{"formula": "Mg3VO4", "sg": "Cmmm", "xc": "r2SCAN+U shifted to the HSE06 gap", "refractive index for 589 nm light polarised parallel to the a-axis": 1.84, "index of refraction along b at a wavelength of 589 nm": 1.84, "refractive index along the c axis at 589 nm": 1.91}
{"formula": "monoclinic Ra₂HOAt", "sg": "C2/m", "xc": "r2SCAN shifted to the HSE06 gap with spin–orbit coupling", "n (λ = 589 nm, E at 23° to a)": 2.08, "n(589 nm) at 52° from c": 2.11, "index of refraction along b at a wavelength of 589 nm": 2.11}